We ran r2SCAN meta-GGA on ScPtAl in Imma and found that its volume per atom is 16.9 A^3/atom.